Task: estimate the hybrid DFT (HSE06) result for Hg₆S₂Se₃Te in #156 (biaxially strained by -2% in the (0001) plane).
Answer: computed band gap 0.00 eV

Q: What does SCAN give for a sheet of Mo₂S₃Se (uniaxial strain of +1.5% parallel to the shortest primitive vector, no Poisson relaxation)?
A: The computed band gap is 1.46 eV.